First-principles data

| compound | symmetry | method | calculated E_gap [eV] |
|---|---|---|---|
| BiGdS3 | Pnma | hybrid DFT (HSE06) | 2.44 |
| CdHg2MgTe4 | I-42m | hybrid DFT (HSE06) | 1.11 |